First-principles data

- Ge3Si3N8 (Pm), -2% biaxial strain in the (001) plane: GGA-PBE m_e* 0.38 m_0
- La2PtZn (P4/mmm): GGA-PBE density of states within about 0.2 eV of the Fermi energy 0.930 states/eV per atom, average v_F 3.843 10⁵ m/s
- ordered GaP0.5As0.5 (P3m1): GFN1-xTB (tight binding) average volume per atom 23.2 Å³ per atom
- HfTiSiGe (Pmma): r²SCAN density of states within about 0.4 eV of the Fermi energy 0.490 states/eV per atom
- CaCdGeP2 (P63mc), -2% uniaxial strain along [11-20]: GGA-PBE average volume per atom 23.9 Å³ per atom
- N6W5 (P63/mcm), on the lattice of Ta5N6: GGA-PBE computed bandgap energy 0.00 eV
- K5NaSe3 (P-62m): GGA-PBEsol average volume per atom 35.6 Å³ per atom
- In5GaSe6, sheet: DFT-LDA (remark: doubtful) CBM depth below vacuum 4.45 eV
- FeNi2Pt (Cmmm): revPBE magnetization M 1.13 μ_B/atom
- RuCuAl4 (Cmmm), -1% biaxial strain in the (100) plane: PET-MAD-S 1.6 (machine-learned potential) average volume per atom 13.7 Å³ per atom
- ordered W0.25Mo0.75 (R-3m), +1.2% uniaxial strain along [1-100]: EAM (force field) E_strain 2.320 meV/atom, uniaxial stress (tension positive) 3.906 GPa
- Cd3MgZn2O6 (P31m), -1% uniaxial strain along [11-20]: r²SCAN (remark: without LO-TO splitting) top zone-centre optical mode 561 1/cm
- HfSiW (F-43m): GGA-PBE average volume per atom 19.9 Å³ per atom
- C5Ta3VW (Imm2): GGA-PBE computed bandgap energy 0.00 eV
- Sr2SnTiO6 (Pmm2): LAK (remark: doubtful) reciprocal of the direction-averaged inverse hole effective mass 1.146 m_0
- ordered W0.5Mo0.5Se2 (P-6m2): rSCAN (remark: doubtful: it includes the strain energy of another functional's geometry) formation enthalpy -0.70 eV per atom